Computed values

Formula, Space group, Theory, Intensity reflection coefficient at 450 nm [%], Intensity reflection coefficient at 550 nm [%], Intensity reflection coefficient at 633 nm [%], Intensity reflection coefficient at 650 nm [%]
Sc3Ni2Si4, #12, r2SCAN, 44, 48, 49, 50
Hf2CuZn, Fm-3m, r2SCAN, 47, 50, 50, 50
Sr3Cu4Au2, #12, r2SCAN, 48, 47, 51, 51
DyZn12, #139, r2SCAN, 71, 66, 60, 60
ZrTi2Co3, P4/mmm, r2SCAN, 53, 49, 49, 49
NiIrP, F-43m, r2SCAN, 42, 51, 60, 61
PaIrAl, #189, r2SCAN, 45, 48, 52, 52
GaZr6N4, #63, r2SCAN, 52, 51, 57, 58
Pd8Sn2P, C2/m, r2SCAN, 51, 55, 57, 58
CaZnPb, #194, r2SCAN, 48, 64, 65, 64
Pd3Pt4Cu, #12, r2SCAN, 68, 73, 76, 76
TiAs2Te6, #12, r²SCAN+rVV10, 61, 51, 48, 50
Zr6InAl, #123, r2SCAN, 55, 57, 54, 54
NiRu2Ga3, #65, r2SCAN, 47, 49, 50, 50
CaMg2Ru, #63, r2SCAN, 60, 60, 56, 56
Ti4IrAl, #12, r2SCAN, 51, 59, 59, 58
ScIr3Al2, #123, r2SCAN, 43, 45, 50, 50
AcOs2Si2, I4/mmm, r2SCAN, 39, 38, 35, 35
YPdZnSi2, #119, r2SCAN, 47, 47, 55, 54
BaAgAlSn2, #119, r2SCAN, 56, 56, 55, 54
Ti6CP2, C2/m, r2SCAN, 47, 51, 52, 52
LaAlSi2, P-3m1, r2SCAN, 48, 43, 48, 49
Cu5InSi, #123, r2SCAN, 53, 53, 74, 75
NiAuBi4, #15, r²SCAN+rVV10, 64, 62, 63, 64
Sr2Rh2P, #15, r2SCAN, 41, 52, 53, 53
Y2NiPt3Ge4, P-4m2, r2SCAN, 43, 45, 58, 58
Ta2FeGa3, P63/mmc, r2SCAN, 49, 49, 50, 50
Sn4Bi2Sb, #166, r²SCAN+rVV10, 90, 90, 89, 89
TaFeRuGe, #216, r2SCAN, 48, 47, 49, 48
Sr2Y3Te6, #12, r²SCAN+rVV10, 33, 24, 20, 20
TaW3Mo4, #71, r2SCAN, 58, 57, 59, 59
Sr5Cu4, #193, r2SCAN, 43, 56, 70, 70